Simulation summary

Crystal & Symmetry & Case & Method & Result \\
\hline
orthorhombic Cd$_{2}$SnO$_{4}$ (dicadmium stannate) & Fddd & - & HSE06 & onset energy of strong light absorption (abs. coeff. 10/μm) 3.074 eV; reflectance at 589 nm 14.62 %; RI at 589 nm 2.238; extinction coefficient at 589 nm 0.016; RI at 193 nm 1.986; extinction coefficient at 193 nm 0.543 \\
Tl4CdHgSi2S8 & P-42m & - & PBEsol & onset energy of strong light absorption (abs. coeff. 10/μm) 2.108 eV; reflectance at 589 nm 32.92 %; RI at 589 nm 3.627; RI at 193 nm 1.689; extinction coefficient at 193 nm 2.089 \\
orthorhombic MgGa$_{2}$SnN$_{4}$ & Pmm2 & - & HSE06 & onset energy of strong light absorption (abs. coeff. 10/μm) 3.832 eV; RI at 193 nm 2.656; extinction coefficient at 193 nm 0.824 \\
trigonal YLuN$_{2}$ & P-3m1 & pressurized to 12 GPa & r2SCAN & onset energy of strong light absorption (abs. coeff. 10/μm) 1.081 eV; reflectance at 589 nm 26.03 %; RI at 589 nm 2.804; RI at 193 nm 2.451; extinction coefficient at 193 nm 0.946 \\